| Crystal | Space group | Case | Theory | Result |
|---|---|---|---|---|
| rhombohedral La₂Ir₃Ga | R-3m, No. 166 | neutral Ir monovacancy (V(Ir)), cell size N_atoms = 24 | r2SCAN meta-GGA | near-Fermi-level density of states (DOS, window half-width ≈ 0.4 eV) 0.519 states/eV per atom |
| monoclinic Sr₈RhAu₂ | C2/m, No. 12 | - | r2SCAN meta-GGA | separation of the closest pair of atoms 2.907 Å |